Simulation summary

β-W(111)/Bi2Se3(0001) by r2SCAN+rVV10 -> shortest interatomic distance across the interface 2.50 angstrom, interfacial dipole shift -0.567 eV